Simulation summary

Formula, Symmetry, Functional, Lowest optical-branch frequency at the BZ center (negative for an imaginary mode) [cm^-1]
Ta3Ga intermetallic, "P4/mmm, No. 123", PET-OMAD-S (machine-learned potential), 115.8
yttrium zirconium tin carbide YZrSnC, "P-3m1, No. 164", HSE06 hybrid DFT, 58.40